Calculated properties

We ran r²SCAN+rVV10 on the etch step Br(g) → Br (on the site's own Si), with the surface's Si-Si parted (the first reaction of Br• near the Si-Si chain bond of (*Si)(*SiF)SiF2; once the site has reacted with 1 F2) on Si(110) covered by 1 ML F (one per top Si atom) (1.25 nm² surface cell) (remark: this method missed its lab check on barriers; another bond may react more easily; no saddle was found; semilocal DFT tends to lower or remove radicals' barriers) and found that its activation energy from the initial state is 0.00 eV.

We ran r²SCAN+rVV10 on the reaction Si-H + CH3OH → Si-OCH3 + H2 of one molecule with one Si-H bond in hydrogenated a-Si containing 10 atomic percent hydrogen (represented by H12Si108) (one typical site, bond length 1.5 Å, first shell of attacked Si: H 1.50 Å, Si 2.38 Å, Si 2.39 Å, Si 2.41 Å, first shell of leaving H: 1 Si) (remark: barely checked against measurements; a learned potential made the glass; probably about 0.2 eV too low, to judge by coupled cluster on molecules) and found that its reaction barrier measured from the molecule's most stable state beside the bond is 2.49 eV.

We ran ωB97M-V//r²SCAN+rVV10 on the reaction O-H* + O-TiF3* → (O)2TiF2* + HF (later ligand exchange; following O-H* + TiF4 → O-TiF3* + HF; the grafted Ti is bonded to one O and one OH of the surface) on anatase TiO2(001) with a terminal hydroxyl coverage of 4.7 OH/nm² (1.28 nm² surface cell) (remark: r2SCAN+rVV10 missed its lab check on barriers) and found that its activation energy barrier (E_a) is 0.73 eV, its reverse barrier from the adsorbed products is 0.29 eV and its energetic span of the reaction path, desorption included (largest rise from any state to a later one) is 0.78 eV.

We ran RPBE//r²SCAN+rVV10 on the reaction AlMe3 → AlMe2* + Me* (dissociative adsorption) on bare Ag(111) (1.15 nm² cell) (remark: r2SCAN+rVV10 missed its lab check on barriers) and found that its activation barrier from the adsorbed state is 0.72 eV, its energy of the transition state above the separated reactants is 1.10 eV, its activation energy for the back reaction is 0.01 eV and its overall energy barrier (largest rise from any state to a later one) is 1.10 eV.

When the reaction O-AlMe(OiPr)* + H2O → O-Al(OH)(OiPr)* + CH4 (co-reactant's ligand exchange; following O-H* + AlMe2(OiPr) → O-AlMe(OiPr)* + CH4; the grafted Al is bonded to one O and one OH of the surface) on amorphous Ta2O5 with 4.7 OH per nm² (1.27 nm² cell) is calculated with ωB97M-V//r²SCAN+rVV10 (remark: r2SCAN+rVV10 missed its lab check on barriers; one patch of a glass that a learned potential made), the activation barrier from the adsorbed state is 1.06 eV, the energy of the transition state above the separated reactants is 0.43 eV and the reverse activation barrier with an intermediate as starting state is 2.10 eV.

We ran rev-vdW-DF2//r²SCAN+rVV10 on the reaction H* + H* → H2(g) (recombinative desorption) at two bonded surface atoms (Al-H and As-H) on otherwise clean AlAs(110) (1.36 nm² supercell) (remark: r2SCAN+rVV10 missed its lab check on barriers; a higher saddle may lie on the way) and found that its reaction barrier is 1.11 eV and its reverse barrier from the adsorbed products is 1.05 eV.

When the reaction PCl3(g) → PCl2* + Cl* (dissociative adsorption; PCl2 goes to the Ge adatom and Cl to the Ge rest atom) at an adatom and the nearest rest atom (bare Ge and bare Ge) on clean adatom-covered Ge(111)-(2×2) surface (1.66 nm² surface cell) is calculated with rev-vdW-DF2//r²SCAN+rVV10 (remark: r2SCAN+rVV10 missed its lab check on barriers; a barrierless path may exist), the activation barrier from the adsorbed state is 0.71 eV, the energy of the transition state above the separated reactants is 0.14 eV, the activation energy for the back reaction is 1.46 eV and the overall energy barrier (largest rise from any state to a later one) is 0.71 eV.

When the etch step (*N)2(*NH)SiF + HF(g) + HF(g) → (*N)2SiF2···*NH2 + HF(g) (HF adding across the Si-N back bond (to *NH), with a second HF as the proton's relay) on β-Si3N4(0001) passivated by 6.0 NH2 and 6.0 NH per nm² (1.50 nm² surface cell) is calculated with HSE06-D3(BJ)//r²SCAN+rVV10 (remark: r2SCAN+rVV10 missed its lab check on barriers; a higher saddle may lie on the way), the intrinsic activation energy (relative to the adsorbed reactant) is 1.20 eV, the ΔE_TS (relative to the separated reactants) is -0.38 eV, the E_TS − E_intermediate for the reverse step is 0.19 eV and the effective barrier including desorption, defined as the largest rise from any state to a later state is 1.77 eV.

We ran RPBE//r²SCAN+rVV10 on the reaction O-InMe2* + OH → O-InMe(OH)* + Me (ligand's substitution by a radical; following O-H* + InMe3 → O-InMe2* + CH4; the grafted In is bonded to one O and one OH of the surface) on hydroxylated bixbyite In2O3(111), with 3.4 bridging OH per nm² (1.78 nm² cell) (remark: not checked against measurements; a barrierless path may exist; a lower path may exist; the surface has already gained unpaired spins) and found that its activation barrier from the adsorbed state is 0.08 eV.

We ran rev-vdW-DF2//r²SCAN+rVV10 on the reaction Ga(CH3)3(g) → Ga(CH3)2* + CH3* (dissociative adsorption; Ga(CH3)2 goes to the N atom and CH3 to the In atom) at two bonded surface atoms (bare In and bare N) on clean InN(11-20) surface (1.40 nm² surface cell) (remark: r2SCAN+rVV10 missed its lab check on barriers; a barrierless path may exist) and found that its activation barrier from the adsorbed state is 0.15 eV, its energy of the transition state above the separated reactants is -1.36 eV and its activation energy for the back reaction is 0.50 eV.

When the reaction O-Si(OEt)3* → O-SiH(OEt)2* + MeCH=O (β-hydride elimination; following O-H* + Si(OEt)4 → O-Si(OEt)3* + EtOH; the grafted Si is bonded to one O of the surface) on silanol-terminated SiO2(101) in the α-cristobalite structure, α_OH = 4.9 OH/nm² (single silanols only) (1.63 nm² surface cell) is calculated with ωB97M-V//r²SCAN+rVV10 with a CCSD(T) cluster correction (remark: not checked against measurements), the activation energy barrier (E_a) is 3.52 eV and the reverse barrier from the adsorbed products is 1.61 eV.

When the reaction Zn(CH3)2(g) → ZnCH3* + CH3* (dissociative adsorption) at two atoms of one trimer (bare As and bare As) on GaAs (111)B (clean, 2x2 reconstruction) (1.66 nm² surface cell) is calculated with rev-vdW-DF2//r²SCAN+rVV10 (remark: r2SCAN+rVV10 missed its lab check on barriers), the activation barrier from the adsorbed state is 0.92 eV, the energy of the transition state above the separated reactants is 0.67 eV, the activation energy for the back reaction is 1.30 eV and the overall energy barrier (largest rise from any state to a later one) is 0.92 eV.

We ran RPBE//r²SCAN+rVV10 on the reaction O-H* + GeCl4 → O-GeCl3* + HCl (first ligand exchange) on hydroxylated monoclinic-phase HfO2(-111) at 2.3 terminal plus 2.3 bridging OH per nm² (1.31 nm² supercell) (remark: r2SCAN+rVV10 missed its lab check on barriers; other bonds change too; the saddle may be that of another motion) and found that its activation barrier from an intermediate is 0.99 eV, its ΔE_TS (vs. separated reactants) is 0.73 eV and its activation energy of the back reaction from an intermediate is 0.61 eV.

When the reaction Si-O + NH3 → Si-NH2 + H-O of one molecule with one Si-O bond in non-crystalline CaMgSi2O6 (at one 1.62 Å bond picked for a low transition state, with the attacked Si bonded to 4 O, and the leaving O to 1 Si, 2 Mg and 1 Ca at angles of 77°, 96° and 147° to the bond) is calculated with r²SCAN+rVV10 (remark: barely checked against measurements; a learned potential made the glass; other bonds change too; probably about 0.2 eV too low, to judge by coupled cluster on molecules; the search is unsure in glasses with a metal; the highest of 3 saddles; includes the molecule's move from another atom, where it may react more easily; the attacked bond doesn't fully break), the reaction barrier measured from the molecule's most stable state beside the bond is 1.55 eV.

We ran rev-vdW-DF2//r²SCAN+rVV10 on the reaction C2H5* → H* + C2H4(g) (β-hydride elimination; the group's β H atom goes to a surface Sb atom that is bonded to its site) at two bonded surface atoms (Al-C2H5 and bare Sb) on otherwise clean AlSb(110) (1.61 nm² cell) (remark: not checked against measurements) and found that its activation energy barrier (E_a) is 1.80 eV, its reverse barrier from the adsorbed products is 0.40 eV and its energetic span of the reaction path, desorption included (largest rise from any state to a later one) is 1.93 eV.

We ran PBE0-D3(BJ) on r²SCAN+rVV10 geometries on the reaction Y-O + H2 → Y-H + H-O of one molecule with one Y-O bond in amorphous Y2O3 (at the bond with the lowest transition state found) (remark: barely checked against measurements; a learned potential made the glass; probably about 0.2 eV too low, to judge by coupled cluster on molecules; the search is unsure in glasses with a metal; the molecule may have easier ways to react; includes the molecule's move from another atom, where it may react more easily) and found that its reaction barrier measured from the molecule's most stable state beside the bond is 0.08 eV.